- SnBrF (space group Pna21): DFT (r2SCAN) electronic contribution to the dielectric constant from r2SCAN 4.02